Calculated properties

Formula, Space group, Method, Heat of formation [eV atom⁻¹]
Ir3Si4, R-3m, GGA-PBEsol, -0.58